Calculated properties

W3CrCN3 (P3m1) / DFT (PBEsol) / density of states within about 0.4 eV of the Fermi level: 0.507 states/eV per atom
MgSc₄Ag₅ intermetallic (P4/mmm), neutral Mg-on-Sc antisite (site 2 of 2), 40-atom cell / DFT (r2SCAN) / density of states within about 0.4 eV of the Fermi level: 0.717 states/eV per atom
yttrium zirconium phosphide YZrP₂ (R3̄m), (101̄0)-oriented surface, 7.7 Å film / DFT (r2SCAN) / surface energy: 2.01 J/m²
Ca3Mg2Au3 (P63/mcm), neutral Au vacancy, 32-atom cell, from the pure elements / DFT (PBEsol) / defect formation energy: 1.62 eV
CGe₇ (P4̄3m), neutral C monovacancy, 32-atom cell / GFN1-xTB (tight binding) / density of states within about 0.4 eV of the Fermi level: 0.407 states/eV per atom
Al₃Ga₃P₄Sb₂ (Cm), Ge dopant on an Al site (site 1 of 3), 1 in 9 / DFT (r2SCAN) / lattice constant a: 13.32 Å / lattice constant b: 4.040 Å / lattice constant c: 11.38 Å / mean distance from the doped site to its 4 nearest neighbours: 2.512 Å / change in volume per atom: 0.397 %
platinum copper arsenide Pt₆Cu₅As (Immm), neutral Pt-on-Cu antisite (site 1 of 3), 36-atom cell / DFT (PBEsol) / density of states within about 0.4 eV of the Fermi level: 0.514 states/eV per atom
WNi6Ga (P4/mmm), neutral W vacancy, 32-atom cell / DFT (r2SCAN) / density of states within about 0.4 eV of the Fermi level: 0.709 states/eV per atom
Al₂Ga₂P₃Sb (Pm), Zn dopant on a Ga site (next to 3 P and 1 Sb), 1 in 8 / PBEsol+D3(BJ) (remark: doubtful: it includes the strain energy of another functional's geometry) / substitution energy: 0.89 eV
MnFe₂Ni₃ intermetallic (P4/nmm) / SevenNet-0 (machine-learned potential) (remark: without LO-TO splitting) / top optical phonon: 275 cm⁻¹
Bi₂In₂Pd₄SbSn (Cm) / PET-OMat-S (machine-learned potential) / transverse speed of sound in a polycrystal: 1.517 km/s / elastic Debye temperature: 178.7 K
lanthanum indium arsenide La₅In₂As (I4/mcm), neutral La monovacancy (14-fold site), 32-atom cell / DFT (r2SCAN) / mean outward shift of the defect site's first shell of neighbours: -0.133 Å / largest shift of a host atom: 0.385 Å
ZrRhCuIn, (110) film, about 9 Å thick, with Co for the outermost Cu / HSE12+SOC / density of states within about 0.2 eV of the Fermi level: 0.350 states/eV per atom
Ba₈ZnGa₂ intermetallic (C2/m), (110)-oriented surface, 11.0 Å film / DFT (r2SCAN) / density of states within about 0.2 eV of the Fermi level: 1.029 states/eV per atom
PdPt₅AlIn intermetallic (Immm) / DFT (PBEsol) / volume: 15.2 Å³ per atom
scandium molybdenum carbide ScMoC₂ (P6₃/mmc), (112̄0)-oriented surface, 4.7 Å film / r2SCAN+rVV10 / surface energy: 3.06 J/m²